| Crystal | System | Method | Remark | d_min(H_ads···N_surf), nonbonded [Å] | Maximum adsorption-induced C–F bond length change [Å] | Maximum adsorption-induced C–H bond length change [Å] |
|---|---|---|---|---|---|---|
| CHF3 on the AlN(0001) surface with 3/4 ML NH2 and 1/4 ML NH3 on the top Al atoms | adsorbed without dissociation, 1.00/nm² | r2SCAN+rVV10 | the slab has an unscreened polarization field | 2.49 | 0.010 | 0.003 |